Computed values

[HSE06] InScN2 (P-3m1), P-3m1 order with 50% unlike pairs: computed band gap = 2.10 eV
[LMBJ] NaBaHgBi (F-43m, #216): computed band gap = 1.04 eV